Calculated properties

monoclinic HfTiSi2 [#11] | PET-OMAD-S (machine-learned potential) | formation energy: -0.86 eV/atom
chalcopyrite MgSiP2 | LDA (remark: doubtful: it includes the strain energy of another functional's geometry) | formation energy: -0.41 eV/atom
Mg3ZnGe2Si2N8 [P1] | PET-OMat-S (machine-learned potential) | formation energy: -0.83 eV/atom
SnGeSi8C10 [Pm] | LDA (remark: doubtful: it includes the strain energy of another functional's geometry) | formation energy: -0.02 eV/atom
rhombohedral WTe2 [#160] | PBE (remark: doubtful: it includes the strain energy of another functional's geometry) | formation energy: -0.05 eV/atom; vs experiment: WTe2 (Pmn21): formation enthalpy -38 kJ/mol (single crystal, 298.15 K, fluorine combustion calorimetry)
Li6SbAs [Amm2] | AM05 | formation energy: -0.63 eV/atom
monoclinic HfZrO4 [#14] | LDA | formation energy: -3.87 eV/atom
CuPt-ordered InGaSb2 | LDA | formation energy: -0.10 eV/atom
monoclinic K6Au2Si5Ge3 [#6] | optB88-vdW (remark: doubtful: it includes the strain energy of another functional's geometry) | formation energy: -0.22 eV/atom
cubic Al3InSb4 [#215] | revPBE (remark: doubtful: it includes the strain energy of another functional's geometry) | formation energy: -0.17 eV/atom
rhombohedral Cd2NF [#166] | PBEsol | formation energy: -0.44 eV/atom
monoclinic Ga3Al3As2P4 [#8] | PBE+D3(BJ) (remark: doubtful: it includes the strain energy of another functional's geometry) | formation energy: -0.43 eV/atom
rhombohedral RuPdSi4 [#166] | AM05 (remark: doubtful: it includes the strain energy of another functional's geometry) | formation energy: -0.36 eV/atom
rutile HfO2 | LDA (remark: doubtful: it includes the strain energy of another functional's geometry) | formation energy: -3.93 eV/atom; vs experiment: HfO2 (monoclinic, P21/c): formation enthalpy -1144.7 kJ/mol (298 K)
cubic In3SbS4 [#217] | PBE | formation energy: -0.15 eV/atom
TaWGe2Si2 [C2/m] | PBE | formation energy: -0.19 eV/atom
monoclinic NaBiO2 [#11] | r2SCAN | formation energy: -1.34 eV/atom
monoclinic ZrGeSi4N8 [#6] | PBEsol (remark: doubtful: it includes the strain energy of another functional's geometry) | formation energy: -0.96 eV/atom
tetragonal RbHg4As3 [#123] | PBE | formation energy: -0.01 eV/atom
hexagonal MnCo [#187] | PET-OMat-S (machine-learned potential) | formation energy: 0.02 eV/atom
monoclinic Ta3W3C5 [#8] | PBEsol | formation energy: -0.31 eV/atom
trigonal Ta2NbN3 [#143] | r2SCAN (remark: doubtful: it includes the strain energy of another functional's geometry) | formation energy: -1.33 eV/atom
rhombohedral ZnGeBr6 [#146], isolated sheet, 1 layer | LDA (remark: doubtful: it includes the strain energy of another functional's geometry) | formation energy: -0.84 eV/atom
tetragonal Na2TaNbO6 [#83] | PBE | formation energy: -2.57 eV/atom